Simulation summary

Q: What does TASK give for the H interstitial at the a-SiO2/a-InGaZnO4 interface, structural model 2 (host a-InGaZnO4, depth from interface 1: 0.6 Å, bonded neighbors: 1 O at q = +1, 1 In and 1 Zn at q = -1) (remark: one site in one model; shallow levels aren't counted; includes a wider rearrangement of the stack)?
A: The preferred charge state for a Fermi level at the valence band top of amorphous InGaZnO4 is 1 e and the stable charge state at the CBM of amorphous InGaZnO4 is -1 e.